compound & space group & system & method & remark & calculated band gap [eV] & expt. \\
\hline
fcc indium & - & - & LDA (VWN) & - & 0.0 & In (I4/mmm): band gap 0 eV (a metal, no gap) \\
elpasolite CLLC & Fm-3m & at 1.5 GPa & GGA-PBE & - & 4.6 & - \\
ZrSSe & P3m1 & on the lattice of SnSSe & HSEsol & - & 1.3 & ZrSSe (P-3m1): band gap 1.46 eV (single crystal, n-type, approximate) \\
InBiGaAlSb4 & Ama2 & - & HSEsol & - & 0.0 & - \\
ordered Cd0.5Zn0.5Te & R3m & - & PW91 & - & 0.7 & - \\
SbF5 (antimony pentafluoride) & P63/mmc & - & r2SCAN+D3(BJ) & doubtful & 4.9 & - \\
Ti2TaAl3 & Pmmm & (100) in-plane biaxial strain of +2% & GGA-PBE & - & 0.0 & - \\
ZrTiSiGe & Pm & at 8 GPa & GGA-PBEsol & - & 0.0 & - \\
ilmenite-type magnesium metastannate & R-3 & - & GGA-PBE & - & 2.8 & MgSnO3 (phase not stated): optical gap 3.38 eV (film, direct allowed, spray-deposited from 1:1 Mg:Sn solution, annealed at 500 C, Tauc plot) \\
ordered InSe0.5S0.5 & P3m1 & - & HSE06@PBE & - & 1.2 & - \\
MoSTe & R3m & - & rev-vdW-DF2 & - & 0.5 & - \\
ordered AlIn0.5Ga0.5O3 & P-3m1 & - & GGA-PBEsol & - & 2.8 & - \\